Calculated properties

[HSE06] tetragonal C2HfNTi2 [I4mm, tetragonal], (110) surface plane, 8.8 Å thick film: work function = 3.53 eV